First-principles data

At the HSE06 level, Y2PTe (space group R-3m, no. 166) shows a calculated band gap of 0.00 eV.
According to SevenNet-0 (machine-learned potential), W2Co3Ni3 (space group R32, no. 155) has an energy of formation of -0.07 eV/atom.
According to HSE06, a neutral Ge-on-Sn antisite defect in ordered Sn0.125Ge0.125Si0.75 (space group P3m1, no. 156) (pure-element reservoirs, 32-atom supercell) (remark: doubtful: it includes the strain energy of another functional's geometry) has a defect formation energy of -0.54 eV.
At the r2SCAN level, a (11-20) film of Zr3O (thickness ~11 Å, Ti replacing the outermost Zr atoms) shows a calculated band gap of 0.00 eV.